one-shot HSE06 on r²SCAN+rVV10 orbitals and geometries run on freestanding nanosheet of polar Pmn2_1-phase HfO₂ with (110) faces and 3 cation layers, indexed on a 3.4 × 5.1 × 3.8 Å cell, bare (remark: not checked against measurements; the k-mesh can miss a band edge) finished: mean IE of the two faces = 7.55 eV, E_vac − E_CBM averaged over both faces = 2.25 eV, computed VBM–CBM gap (counting any surface states) = 5.3 eV
one-shot HSE06 on r²SCAN+rVV10 orbitals and geometries run on substrate-free Hf₀.₅Zr₀.₅O₂ film with a thickness of 5 cation layers, cut parallel to the (111) plane of the polar Pca21 crystal, polar axis c, Hf and Zr in alternate planes, with 2 × (O replaced by 2 F) on each face per 45 Å² cell (remark: this method missed its lab check; the k-mesh can miss a band edge) finished: IE from the bulk valence band edge (P⁺ face) = 7.33 eV, IP (bulk VBM, P⁻ surface) = 10.49 eV